Computed values

Q: What does DFT-PBEsol give for Li4Cd2SnGeS8 [Pm]?
A: The mean electronic relative permittivity is 5.120 and the long-wavelength refractive index (mean over directions) is 2.263.

Q: What does DFT-PBEsol give for In3GaO6 [R3]?
A: The mean electronic relative permittivity is 4.988 and the long-wavelength refractive index (mean over directions) is 2.233.

Q: What does DFT-PBEsol give for hexagonal SnO2 [P6222, No. 180]?
A: The mean electronic relative permittivity is 3.056.
In the lab, SnO2 (rutile, P42/mnm) shows an electronic permittivity of 3.9.

Task: estimate the DFT (LDA) result for tetragonal ordered Sc0.5In0.5N [P4/mmm, No. 123] (remark: doubtful).
Answer: mean electronic relative permittivity 11.05 and long-wavelength refractive index (mean over directions) 3.325